Computed values

HSE06 predicts that an isolated sheet of PbSnI4 has a calculated bandgap of 2.81 eV.

PBEsol0 gives SnCdO2 in P21/m a calculated bandgap of 1.80 eV.

HSE06 gives an isolated sheet of TaNbS2Se2 a calculated bandgap of 0.00 eV.

PBEsol gives SnCSi2O8 in Cmmm a calculated bandgap of 1.90 eV.

PBEsol gives SiGe in P6_3/mmc, no. 194 (uniaxial strain ∥ [11-20]: +1.2%) a calculated bandgap of 0.23 eV. Experimentally, Si0.5Ge0.5 (alloy, amorphous) has an optical gap of 1.45 eV (film, hydrogenated a-Si,Ge:H, about 50 at.% Ge, glow discharge, Tauc plot).

HSE06 predicts that an isolated sheet of ZnBiSbTe4 has a calculated bandgap of 0.76 eV.

RPBE gives an isolated sheet of MoS2 a calculated bandgap of 1.51 eV.

r2SCAN0 gives ScInSiGeO7 in P1, no. 1 a calculated bandgap of 6.29 eV.

HSE06 predicts that cubic antiperovskite Ca3SnO (+0.75% equibiaxial strain in (001)) has a calculated bandgap of 0.37 eV.

HSE06@PBE gives an isolated sheet of In5GaS6 a calculated bandgap of 2.54 eV.

optB88-vdW predicts that Ba2RuTaO6 in Fm-3m has a calculated bandgap of 0.00 eV.

PBE predicts that InAlPSb in Pmm2, no. 25 (ε = +2.25% along [100], all other strain components zero) has a calculated bandgap of 0.39 eV.